{"compound": "TaPd", "space_group": "P4/nmm, tetragonal", "system": "Mg incorporated on the Pd sublattice, 1 in every 16 substituted", "method": "r2SCAN", "lattice parameter a [Å]": 3.290, "lattice parameter c [Å]": 6.092, "⟨dNN⟩ (dopant site, 14-fold coordination) [Å]": 2.955, "atomic volume change ΔΩ/Ω0 [%]": 0.555}
{"compound": "chalcopyrite ZnSiP2", "system": "Sb incorporated on the Si sublattice, 1 in every 8 substituted", "method": "r2SCAN", "lattice parameter a [Å]": 5.417, "lattice parameter c [Å]": 10.60, "⟨dNN⟩ (dopant site, 4-fold coordination) [Å]": 2.557, "atomic volume change ΔΩ/Ω0 [%]": 2.769}
{"compound": "Ti2CSb", "space_group": "P6_3/mmc, hexagonal", "method": "r2SCAN", "lattice parameter a [Å]": 3.239, "lattice parameter c [Å]": 13.14, "density [g cm⁻³]": 6.384, "mean nearest-neighbour distance [Å]": 2.343, "minimum distance between any two atoms [Å]": 2.161}
{"compound": "AgP3O8", "space_group": "C2/m, monoclinic", "system": "Cu incorporated on the Ag sublattice, 1 in every 4 substituted", "method": "HSE06", "lattice parameter a [Å]": 7.732, "unit-cell parameter b [Å]": 4.813, "lattice parameter c [Å]": 8.334, "⟨dNN⟩ (dopant site, 2-fold coordination) [Å]": 1.933, "atomic volume change ΔΩ/Ω0 [%]": 0.342}
{"compound": "K5CuSb2", "space_group": "R-3m", "method": "r2SCAN", "lattice parameter a [Å]": 5.941, "lattice parameter c [Å]": 28.10}
{"compound": "SrV2O6", "space_group": "C2/m, monoclinic", "system": "K incorporated on the Sr sublattice, 1 in every 6 substituted", "method": "r2SCAN", "lattice parameter a [Å]": 9.311, "unit-cell parameter b [Å]": 3.636, "lattice parameter c [Å]": 7.415, "⟨dNN⟩ (dopant site, 6-fold coordination) [Å]": 2.596, "atomic volume change ΔΩ/Ω0 [%]": 0.903}
{"compound": "Mg2Pt5P2", "space_group": "P4/mmm", "method": "r2SCAN", "lattice parameter a [Å]": 4.062, "lattice parameter c [Å]": 8.404, "density [g cm⁻³]": 13.01, "mean nearest-neighbour distance [Å]": 2.471, "average distance between P and its 5 nearest neighbours [Å]": 2.286}
{"compound": "chalcopyrite CuAlSe2", "space_group": "I-42d, tetragonal", "system": "Bi incorporated on the Al sublattice, 1 in every 8 substituted", "method": "r2SCAN", "lattice parameter a [Å]": 5.641, "lattice parameter c [Å]": 11.23, "⟨dNN⟩ (dopant site, 4-fold coordination) [Å]": 2.781, "atomic volume change ΔΩ/Ω0 [%]": 3.364}
{"compound": "HfZr2", "space_group": "P-62m, hexagonal", "system": "Ta incorporated on the Zr sublattice (next to 6 Hf and 6 Zr), dopant: Ta, 3.12%", "method": "r2SCAN", "lattice parameter a [Å]": 5.581, "lattice parameter c [Å]": 5.113, "⟨dNN⟩ (dopant site, 12-fold coordination) [Å]": 3.151, "atomic volume change ΔΩ/Ω0 [%]": -0.563}
{"compound": "MnAl2", "space_group": "Fddd, orthorhombic", "system": "Si incorporated on the Al sublattice, dopant: Si, 6.25%", "method": "r2SCAN", "remark": "doubtful: the cells may differ in a second way, such as a distortion that only some of them made, so their differences needn't come from the stated change", "lattice parameter a [Å]": 4.714, "unit-cell parameter b [Å]": 8.039, "lattice parameter c [Å]": 8.753, "⟨dNN⟩ (dopant site, 10-fold coordination) [Å]": 2.634, "atomic volume change ΔΩ/Ω0 [%]": -2.864}
{"compound": "Fe5CoPt2", "space_group": "I4/mmm, tetragonal", "method": "PBEsol", "lattice parameter a [Å]": 5.203, "lattice parameter c [Å]": 7.261}
{"compound": "Ga3Al3As5Sb", "space_group": "Pm, monoclinic", "system": "Pb incorporated on the Al sublattice (site 1 of 3), 1 in every 12 substituted", "method": "r2SCAN", "lattice parameter a [Å]": 7.107, "unit-cell parameter b [Å]": 4.102, "lattice parameter c [Å]": 9.999, "⟨dNN⟩ (dopant site, 4-fold coordination) [Å]": 2.755, "atomic volume change ΔΩ/Ω0 [%]": 2.009}
{"compound": "KC2N2I", "space_group": "C2/m", "method": "r2SCAN", "lattice parameter a [Å]": 7.359, "unit-cell parameter b [Å]": 4.519, "lattice parameter c [Å]": 9.030, "density [g cm⁻³]": 2.415, "mean nearest-neighbour distance [Å]": 1.633, "average distance between I and its 2 nearest neighbours [Å]": 2.273}
{"compound": "NbAs2", "space_group": "C2/m", "system": "V substituting for Nb, 1 in 16", "method": "r2SCAN", "lattice parameter a [Å]": 9.355, "unit-cell parameter b [Å]": 3.412, "lattice parameter c [Å]": 7.818, "⟨dNN⟩ (dopant site, 11-fold coordination) [Å]": 2.819, "atomic volume change ΔΩ/Ω0 [%]": -0.717}
{"compound": "Au5In6Sb4", "space_group": "P1, triclinic", "system": "Cd incorporated on the In sublattice (site 5 of 6), 1 in every 12 substituted", "method": "PBEsol", "lattice parameter a [Å]": 4.673, "unit-cell parameter b [Å]": 8.064, "lattice parameter c [Å]": 10.50, "⟨dNN⟩ (dopant site, 10-fold coordination) [Å]": 3.102, "atomic volume change ΔΩ/Ω0 [%]": -0.461}
{"compound": "AuCu3Zn4", "space_group": "P4/mmm", "system": "In substituting for Zn, 1 in 16", "method": "r2SCAN", "lattice parameter a [Å]": 3.966, "lattice parameter c [Å]": 6.892, "⟨dNN⟩ (dopant site, 13-fold coordination) [Å]": 2.794, "atomic volume change ΔΩ/Ω0 [%]": 1.995}